[scalar-relativistic LDA] free pair of neutral rubidium and barium atoms, lowest state found, referenced to the free atoms (remark: not checked against measurements): pair interaction energy at an interatomic distance of 0.8 Å = 606.6 eV, pair interaction energy at an interatomic distance of 0.9 Å = 391.0 eV, pair interaction energy at an interatomic distance of 1 Å = 264.4 eV, pair interaction energy at an interatomic distance of 1.1 Å = 184.0 eV, pair interaction energy at an interatomic distance of 1.2 Å = 130.0 eV, pair interaction energy at an interatomic distance of 1.3 Å = 92.39 eV
[scalar-relativistic CCSD(T)] free pair of neutral copper and osmium atoms, lowest state found, referenced to the free atoms (remark: not checked against measurements; lacks spin-orbit coupling, which matters here; less sure, as one determinant describes the pair poorly): pair interaction energy at an interatomic distance of 1.6 Å = 8.527 eV
[scalar-relativistic r2SCAN] free pair of neutral tin and osmium atoms, lowest state found, referenced to the free atoms (remark: not checked against measurements): pair interaction energy at an interatomic distance of 0.4 Å = 8318.8 eV, pair interaction energy at an interatomic distance of 0.45 Å = 5762.2 eV, pair interaction energy at an interatomic distance of 0.5 Å = 4121.3 eV, pair interaction energy at an interatomic distance of 0.6 Å = 2260.3 eV, pair interaction energy at an interatomic distance of 0.7 Å = 1294.2 eV, pair interaction energy at an interatomic distance of 0.8 Å = 760.4 eV
[scalar-relativistic ωB97M-V] an isolated pair of neutral Sr and Lu atoms, lowest electronic state found, relative to the separate atoms (remark: not checked against measurements): pair interaction energy at an interatomic distance of 0.8 Å = 559.5 eV, pair interaction energy at an interatomic distance of 0.9 Å = 348.4 eV, pair interaction energy at an interatomic distance of 1 Å = 222.3 eV, pair interaction energy at an interatomic distance of 1.1 Å = 145.0 eV, pair interaction energy at an interatomic distance of 1.2 Å = 96.33 eV, pair interaction energy at an interatomic distance of 1.3 Å = 65.25 eV
[scalar-relativistic MP2] an isolated pair of neutral Sc and Cr atoms, lowest electronic state found, relative to the separate atoms (remark: not checked against measurements): pair interaction energy at an interatomic distance of 0.25 Å = 5960.5 eV, pair interaction energy at an interatomic distance of 0.3 Å = 3864.0 eV, pair interaction energy at an interatomic distance of 0.35 Å = 2587.1 eV, pair interaction energy at an interatomic distance of 0.4 Å = 1799.0 eV, pair interaction energy at an interatomic distance of 0.45 Å = 1299.4 eV, pair interaction energy at an interatomic distance of 0.5 Å = 968.4 eV
[scalar-relativistic Hartree-Fock] isolated neutral Ba–Ba atom pair, lowest state found, referenced to the free atoms (remark: not checked against measurements): pair interaction energy at an interatomic distance of 0.8 Å = 833.4 eV, pair interaction energy at an interatomic distance of 0.9 Å = 544.1 eV, pair interaction energy at an interatomic distance of 1 Å = 368.8 eV, pair interaction energy at an interatomic distance of 1.1 Å = 260.7 eV, pair interaction energy at an interatomic distance of 1.2 Å = 189.0 eV, pair interaction energy at an interatomic distance of 1.3 Å = 138.9 eV
[scalar-relativistic LDA] free pair of neutral fluorine and bismuth atoms, lowest state found, referenced to the free atoms (remark: not checked against measurements): pair interaction energy at an interatomic distance of 0.6 Å = 651.2 eV, pair interaction energy at an interatomic distance of 0.7 Å = 380.1 eV, pair interaction energy at an interatomic distance of 0.8 Å = 231.5 eV
[scalar-relativistic ωB97M-V] an isolated pair of neutral Li and Zr atoms, lowest electronic state found, relative to the separate atoms (remark: not checked against measurements): pair interaction energy at an interatomic distance of 1.4 Å = 5.633 eV, pair interaction energy at an interatomic distance of 1.5 Å = 3.887 eV, pair interaction energy at an interatomic distance of 1.6 Å = 2.767 eV, pair interaction energy at an interatomic distance of 1.8 Å = 1.455 eV, pair interaction energy at an interatomic distance of 2 Å = 0.376 eV, pair interaction energy at an interatomic distance of 2.2 Å = -0.238 eV
[scalar-relativistic LDA] an isolated pair of neutral Na and Mo atoms, lowest electronic state found, relative to the separate atoms (remark: not checked against measurements): pair interaction energy at an interatomic distance of 1.8 Å = 3.439 eV, pair interaction energy at an interatomic distance of 2 Å = 1.272 eV, pair interaction energy at an interatomic distance of 2.2 Å = 0.079 eV, pair interaction energy at an interatomic distance of 2.4 Å = -0.579 eV, pair interaction energy at an interatomic distance of 2.6 Å = -0.908 eV
[scalar-relativistic PBE0] free pair of neutral sodium and silver atoms, lowest state found, referenced to the free atoms (remark: not checked against measurements): pair interaction energy at an interatomic distance of 0.5 Å = 1010.1 eV, pair interaction energy at an interatomic distance of 0.6 Å = 570.5 eV, pair interaction energy at an interatomic distance of 0.7 Å = 341.3 eV, pair interaction energy at an interatomic distance of 0.8 Å = 213.7 eV, pair interaction energy at an interatomic distance of 0.9 Å = 137.9 eV, pair interaction energy at an interatomic distance of 1 Å = 90.32 eV
[scalar-relativistic r2SCAN] an isolated pair of neutral Be and Pb atoms, lowest electronic state found, relative to the separate atoms (remark: not checked against measurements): pair interaction energy at an interatomic distance of 0.45 Å = 757.7 eV, pair interaction energy at an interatomic distance of 0.5 Å = 565.4 eV, pair interaction energy at an interatomic distance of 0.6 Å = 335.2 eV, pair interaction energy at an interatomic distance of 0.7 Å = 203.2 eV
[scalar-relativistic ωB97M-V] free pair of neutral calcium and cadmium atoms, lowest state found, referenced to the free atoms (remark: not checked against measurements): pair interaction energy at an interatomic distance of 0.6 Å = 982.1 eV, pair interaction energy at an interatomic distance of 0.7 Å = 568.5 eV, pair interaction energy at an interatomic distance of 0.8 Å = 340.3 eV, pair interaction energy at an interatomic distance of 0.9 Å = 214.0 eV, pair interaction energy at an interatomic distance of 1 Å = 140.3 eV, pair interaction energy at an interatomic distance of 1.1 Å = 94.54 eV